We ran r2SCAN+rVV10 on an unsupported 6-cation-layer HfO2 (100) slab cleaved from the antipolar Pbca phase (indexing cell: 10.0 × 5.2 × 5.0 Å, adsorbate: O (as peroxide), coverage per face: 2 O per 26 Å² cell) (remark: not checked against measurements; the bare film is only metastable) and found that its surface peroxide formation energy E_f per extra O atom (bare slab reference, O2 reservoir, negative if favorable) is 0.042 eV and its ionisation potential shift relative to the clean slab (measured from the bulk valence band maximum, averaged over the two faces) is 1.07 eV.
We ran HSE06 on r2SCAN+rVV10 geometries on a free-standing (101) slab of polar orthorhombic (Pca21) Hf0.5Zr0.5O2 with 8 cation layers (polar axis c, Hf and Zr in alternate planes, with 1 × (3 O replaced by 2 N) on each face per 37 Å² cell, faces named by its polarization as cut) (remark: not checked against measurements; the film left that phase as it relaxed, and what it became depends on the search; the bare film is only metastable) and found that its oxygen-to-nitrogen exchange reaction energy of the bare film with NH3, evolving H2O, per 3 O replaced by 2 N (negative when favoured) is 3.553 eV.
We ran LDA on r2SCAN+rVV10 geometries on a free-standing (100) film of 6 cation layers cut from polar orthorhombic (Pca21) ZrO2 (polar axis c, with 1 HCl taken up on each face per 26 Å² cell) (remark: not checked against measurements; the bare film is only metastable) and found that its integral adsorption energy per HCl, starting from the uncovered film (negative for exothermic uptake) is -2.079 eV.